Crystal & Symmetry & Case & Theory & Mean atomic volume [Å3/atom] \\
\hline
SnHfSe$_{4}$ & C2/m & (100) plane strained biaxially by +1.2% & PBE+D3(BJ) & 26 \\
Ag2In2SeTe3 & P1 & - & GGA-PBEsol & 32 \\